When MoRh<sub>2</sub>Zn (space group P4/mmm, tetragonal) is calculated with r2SCAN meta-GGA, the formation energy is -0.34 eV per atom.

When Ca2In4SO7 (space group R3m) is calculated with r2SCAN meta-GGA, the lattice constant a is 6.687 Å, the lattice constant c is 16.33 Å, the density is 5.384 g/cm³ and the mean distance to the nearest neighbour is 2.228 Å.

We ran HISS on La<sub>3</sub>RuZn<sub>2</sub> (space group P4/mmm, tetragonal) ((001)-plane biaxial strain: -2.4%) and found that its lowest optical phonon at the zone centre (negative if imaginary) is 55.17 cm⁻¹.

When ordered Mg<sub>0.5</sub>Cd<sub>0.5</sub>S<sub>0.5</sub>Se<sub>0.5</sub> (space group P3m1, trigonal) is calculated with r2SCAN meta-GGA, the lowest optical phonon at the zone centre (negative if imaginary) is 59.07 cm⁻¹, the mean lattice thermal conductivity at 300 K is 9.947 W/(m K), the lattice thermal conductivity across the c axis at 300 K is 11.09 W/(m K), the lattice thermal conductivity along the c axis at 300 K is 7.667 W/(m K) and the mean lattice thermal conductivity at 300 K with a single isotope of each element is 10.30 W/(m K).

When CoPdSi (space group P4/nmm, tetragonal) is calculated with HSE06 hybrid DFT, the volume is 12.4 Å³ per atom.

We ran HSEsol on Hf<sub>5</sub>Zn (space group P4/mmm, tetragonal) and found that its density of states within about 0.4 eV of the Fermi level is 0.790 states/eV per atom.

When V2MoRu (space group Fm-3m) is calculated with GGA-PBEsol, the formation energy is -0.26 eV per atom.

We ran HSE06 hybrid DFT on Hf<sub>2</sub>ZnN (space group R-3m, rhombohedral) and found that its bulk modulus is 148 GPa.

We ran TPSSh on CaSiP<sub>2</sub>O<sub>8</sub> (space group C2/m, monoclinic) and found that its calculated smallest direct gap is 7.225 eV.

When BaP4 (space group P21/c) is calculated with PET-OMAD-S (machine-learned potential) (remark: doubtful: it relaxed to a cell whose proportions differ from the given one's by over 8%), the lowest optical phonon at the zone centre (negative if imaginary) is -31.86 cm⁻¹.

We ran HSE06 hybrid DFT on Sc<sub>2</sub>ZrAgCu<sub>2</sub>Al<sub>3</sub> (space group Amm2, orthorhombic) and found that its calculated band gap is 0.00 eV.

When Cs<sub>2</sub>AgAuTiS<sub>4</sub> (space group C222, orthorhombic) is calculated with PET-MAD-S 1.6 (machine-learned potential), the volume is 27.7 Å³ per atom.

We ran GGA-PBEsol on ordered Mg<sub>0.5</sub>Hg<sub>0.5</sub>O (space group R-3m, rhombohedral) (at p = 8 GPa) and found that its calculated band gap is 1.61 eV.

When Ba<sub>4</sub>P<sub>2</sub>FBr (space group P2/m, monoclinic) is calculated with r2SCAN meta-GGA, the density is 4.304 g/cm³, the mean distance to the nearest neighbour is 3.178 Å, the lattice constant a is 7.787 Å, the lattice constant b is 4.648 Å, the lattice constant c is 8.040 Å and the β of the conventional cell is 109.7 °.

We ran RPA@r²SCAN on CaAl<sub>2</sub>SiGeO<sub>8</sub> (space group P3, trigonal) and found that its formation energy is -3.01 eV per atom.

We ran r2SCAN meta-GGA on Pb<sub>2</sub>Ge<sub>3</sub>S<sub>2</sub>Se<sub>3</sub> (space group R3m, rhombohedral) (at p = 0.5 GPa) and found that its lowest optical phonon at the zone centre (negative if imaginary) is -26.48 cm⁻¹.